## cassiterite (tin dioxide), vacant O lattice site, neutral, 1e20 defects/cm³
r2SCAN + T-matrix and Boltzmann transport results
remark: this method missed its lab check; a lower structure may have been missed; this charge state may not be the stable one
lattice thermal conductivity perpendicular to the c axis at 300 K: 24.5 W m⁻¹ K⁻¹
κ_ph(300 K) along c: 36.1 W m⁻¹ K⁻¹

## gas-phase DEA reaction ClCO + e⁻ → CO + Cl⁻
r2SCAN-D4//ωB97X-D3(BJ) results
remark: not checked against measurements
E_th (thermochemical, 0 K): -2.78 eV